DFT results

crystal & space group & theory & energy of formation [eV/atom] \\
\hline
RhIn$_{2}$ & Cmcm & r2SCAN meta-GGA & -0.37 \\
La3N4H3 & P2 & r2SCAN meta-GGA & -1.07 \\
In$_{4}$ZrSe$_{2}$S$_{6}$ & R3m & r2SCAN+rVV10 & -0.95 \\
Mg$_{2}$Sn$_{3}$O$_{8}$ & P6$_{3}$mc & HSE06 hybrid DFT & -1.98 \\